First-principles data

At the r2SCAN+rVV10 level, the reaction [C5H4N]* + MoF6 → F* + [C5H4N]MoF5* at a full inhibitor layer of pyridine (bound by pyridine → C5H4N* + ½ H2; 4.6 per nm²) on clean Mo(110) (lateral cell area: 1.54 nm²) (remark: not checked against measurements; from a constrained structure, not a true saddle; the adsorbed precursor is ionized, so this holds only at about one per cell) shows an activation barrier relative to the adsorbed state of 1.49 eV.

According to HSE06-D3(BJ)//r2SCAN+rVV10, the reaction Ru(cymene)(chd·H)* + H2 → RuH(cymene)(chd·H)* + H* (with that H on an atom that held the fragment) on amorphous SiO2 surface with 4.1 OH per nm², after Ru(cymene)(chd) adsorption via H transfer from O-H* to chd, giving O-Ru(cymene)(chd·H)* (lateral cell area: 1.45 nm²) (remark: not checked against measurements; a lower path may exist; one patch of a glass that a learned potential made; the precursor's own reaction is doubtful; the slab has a lower form) has an activation barrier relative to the adsorbed state of 1.02 eV and a saddle-point energy relative to the isolated reactants of 0.87 eV.

According to r2SCAN+rVV10, the reaction BuSH → SBu* + H* (by S-H scission; BuSH = butanethiol) on OH-covered m-HfO2(-111) (terminal hydroxyls: 2.3 nm⁻², bridging hydroxyls: 2.3 nm⁻²) (lateral cell area: 1.31 nm²) (remark: this method missed its lab check on barriers) has an activation barrier relative to the adsorbed state of 0.08 eV and a saddle-point energy relative to the isolated reactants of -1.18 eV.

At the optB88-vdW//r2SCAN+rVV10 level, the reaction MoO2Cl* + H2 → MoHO2* + HCl on wurtzite CoO(0001) with 5.7 bridging OH per nm² (a model of cobalt's native oxide), carrying the product of MoO2Cl2 → MoO2Cl* + Cl* (1.40 nm² cell) (remark: not checked against measurements; this method nearly closes the oxide's gap) shows an activation barrier relative to the adsorbed state of 1.33 eV, a saddle-point energy relative to the isolated reactants of 1.25 eV, an energy of the adsorbed products relative to the separated reactants of 1.11 eV, a reaction energy between isolated reactants and isolated products of 1.33 eV and an E_des of the gaseous product of 0.22 eV.

According to ωB97M-V//r2SCAN+rVV10, the reaction Si-H* + GeCl4 → Si-Cl* + GeHCl3 on H-terminated Si(110) (one H per top-layer Si atom) (lateral cell area: 1.25 nm²) (remark: r2SCAN+rVV10 missed its lab check on barriers) has an activation barrier relative to the adsorbed state of 2.00 eV and a saddle-point energy relative to the isolated reactants of 1.62 eV.

At the r2SCAN+rVV10 level, the reaction Hf(OtBu)4 → C16H35HfO4* + H* (by C-H scission; Hf(OtBu)4 = tetrakis(tert-butoxo)hafnium) at a full inhibitor layer of (dimethylamino)trimethylsilane (bound by SiMe3(NMe2) → SiC5H14N* + ½ H2; 1.9 per nm²) on clean Ru(0001) (lateral cell area: 1.57 nm²) (remark: not checked against measurements; an unconfirmed saddle; the inhibitors move aside, over an unknown barrier) shows an activation barrier relative to the adsorbed state of 1.32 eV.

At the optB88-vdW//r2SCAN+rVV10 level, the reaction C8H17S* → C8H16 + SH* at a full inhibitor layer of 1-octanethiol (bound by OctSH → C8H17S* + ½ H2; 5.6 per nm²) on clean TiN(100) (lateral cell area: 1.78 nm²) (remark: r2SCAN+rVV10 missed its lab check on layers' densities and losses) shows a reaction barrier of 2.98 eV, a heat of reaction at the DFT energy level (ΔE), to adsorbed products of 1.24 eV, a ΔE_rxn to the separated products of 2.07 eV and an E_des of the gaseous product of 0.83 eV.

According to rev-vdW-DF2//r2SCAN+rVV10, the reaction Si-H* + Ru(EtCp)2 → Si-Ru(EtCp)* + EtCpH (Ru(EtCp)2 = bis(ethylcyclopentadienyl)ruthenium) on β-Si3N4(0001) surface terminated with 6.0 Si-H and 6.0 NH groups per nm² (lateral cell area: 1.50 nm²) (remark: r2SCAN+rVV10 missed its lab check on barriers) has an activation barrier relative to the adsorbed state of 2.58 eV and a saddle-point energy relative to the isolated reactants of 1.89 eV.

According to rev-vdW-DF2//r2SCAN+rVV10, the reaction MoOCl3* + H2 → MoHCl3(OH)* on amorphous TiO2 with 4.1 OH nm⁻² after the reaction O-H* + MoOCl4 → O-MoOCl3* + HCl (lateral cell area: 1.46 nm²) (remark: not checked against measurements; one patch of a glass that a learned potential made) has an activation barrier relative to the adsorbed state of 1.71 eV, a saddle-point energy relative to the isolated reactants of 1.65 eV and an energy of the adsorbed products relative to the separated reactants of 0.65 eV.

At the RPBE//r2SCAN+rVV10 level, the reaction C8H18O3P* + H2 → OctPO3H2 + H* at a full inhibitor layer of octylphosphonic acid (bound by OctPO3H2 → PC8H18O3* + ½ H2; 5.4 per nm²) on clean W(110) (lateral cell area: 1.48 nm²) (remark: r2SCAN+rVV10 missed its lab check on layers' densities and losses) shows an activation barrier relative to the adsorbed state of 1.01 eV, a saddle-point energy relative to the isolated reactants of 1.35 eV, an energy of the adsorbed products relative to the separated reactants of 1.18 eV, a reaction energy between isolated reactants and isolated products of -1.26 eV and an E_des of the gaseous product of -2.44 eV.

At the RPBE//r2SCAN+rVV10 level, the reaction HfCp2Me2 → Hf(C5H5)2Me* + Me* (HfCp2Me2 = bis(cyclopentadienyl)dimethylhafnium) on clean Co(0001) (lateral cell area: 0.84 nm²) (remark: r2SCAN+rVV10 missed its lab check on barriers; an approximate top, which may be no true saddle; crowded by its periodic images) shows an activation barrier relative to the adsorbed state of 1.11 eV and a saddle-point energy relative to the isolated reactants of 1.63 eV.

According to RPBE//r2SCAN+rVV10, the reaction Ru(EtCp)(dmpd) → Ru(EtCp)* + dmpd* (Ru(EtCp)(dmpd) = (2,4-dimethylpentadienyl)(ethylcyclopentadienyl)ruthenium) on bare c-TaN(100) (distorted) (lateral cell area: 1.54 nm²) (remark: r2SCAN+rVV10 missed its lab check on barriers; a higher saddle may lie on the way; a structure isn't fully relaxed; an unconfirmed saddle; crowded by its periodic images; its electronic state is in doubt; the adsorbed molecule has a nearly broken bond; the ideal slab's distortion is peculiar to this cell) has an activation barrier relative to the adsorbed state of 0.76 eV.